a-InGaZnO₄ model prepared by cooling at 270 K/ps, H atom (of a hydroxyl; nearest O at 1.016 and 1.57 Å; its O has Ga at 1.91 Å (which has 3 O), In at 2.31 Å (6 O), In at 2.44 Å (5 O)) at interstitial H (charge -1; as a hydroxyl; nearest metals Ga at 2.3 Å, Ga at 2.6 Å, In at 2.9 Å, Ga at 2.9 Å and Zn at 3.0 Å)
functional: LAK on r²SCAN geometries
remark: such values missed their lab check, which had only other elements; a learned potential made the glass; metals trap two of the electrons, and in HSE06 such forms are almost never as stable as charge +1; includes a lasting rearrangement of the glass
quadrupole coupling C_Q of ²H: 0.162 MHz
field-gradient asymmetry η: 0.12